First-principles data

Formula  Space group  System  Theory  Surface energy [J/m2]
Cd2SSe  P4/mmm  (110) surface, 11.1 Å film  LDA  0.4